{"compound": "c-Si", "system": "C–N defect pair (CSi–NSi), spin magnetic moments of 1 and 0 μB in charge states 0 and -1, respectively", "method": "HISS", "remark": "such values missed their lab check", "E_rel (q = 0, from the q = -1 geometry) [eV]": 0.16, "HR factor, q = 0, starting at the q = -1 geometry": 4.2, "energy of the effective phonon mode at charge 0, 1D configuration coordinate for the 0/-1 transition [meV]": 38, "E_rel (q = -1, from the q = 0 geometry) [eV]": 0.17, "HR factor, q = -1, starting at the q = 0 geometry": 4.1, "energy of the effective phonon mode at charge -1, 1D configuration coordinate for the 0/-1 transition [meV]": 41}